{"compound": "Mg5In2Ga (100)", "space_group": "No. 139", "system": "8.9-Å-thick slab", "method": "r²SCAN", "E_vac − E_F [eV]": 3.88}